Simulation summary

Calculations on Pb4C3Ge [P-4m2] (under 4 GPa) with rSCAN (remark: doubtful) yield a D(E) averaged from about 0.2 eV below to about 0.2 eV above E_F of 0.173 states/eV per atom.
Calculations on HfV3Si8 [Amm2] ([001] axis strained uniaxially by -1.5%) with DFT-PBE yield a D(E) averaged from about 0.4 eV below to about 0.4 eV above E_F of 0.551 states/eV per atom.
Calculations on ordered Sn0.5Ge0.5O2 [Cmmm] with DFT-PBEsol yield a V/N of 11.2 A^3/atom.
Calculations on 33R-SiC ([11-20] axis strained uniaxially by +1.5%) with GFN1-xTB (tight binding) yield an electron effective mass m* of 0.58 m0. In the lab, unstrained SiC (α, wurtzite, P63mc) shows an electron mass of 0.6 m_e.
Calculations on low cristobalite (SiO2) ([110] axis strained uniaxially by +1%) with DFT-PBE yield a lattice parameter a of 5.116 Å, a cell length c of 7.122 Å, a calculated density of 2.141 g/cm3, a ⟨d_NN⟩ of 1.625 Å, a minimum first-shell coordination distance d_min of O of 1.625 Å and a maximum first-shell O–neighbour separation r_max of 1.625 Å. In the lab, unstrained SiO2 (low cristobalite, P41212) shows a density of 2.3 g/cm³ (296 K). In the lab, unstrained SiO2 (α-cristobalite, P41212) shows a = 4.971, c = 6.928 Å (296 K).
Calculations on FeWS3Se [P3m1] with rev-vdW-DF2 yield an enthalpy of formation of -0.50 eV/atom.
Calculations on Ti4CdSnC2 [P-6m2] (constrained to the Zr4CdSnC2 lattice) with WC yield a computed bandgap of 0.00 eV.
With DFT (LDA), we obtain for ScAlP2 [P3m1] (remark: without LO-TO splitting) a highest Γ-point phonon frequency of 394 cm⁻¹.